{"compound": "CsBa2InPa2O9", "space_group": "P-3m1", "method": "DFT (r2SCAN)", "E_f [eV atom⁻¹]": -3.2}